First-principles data

1. claudetite II (As2O3), (010) facet: the study of adsorption in HSE06+D4 (starting from r2SCAN+U's structures) HSE06-D4 adsorption energy of CO -0.13 eV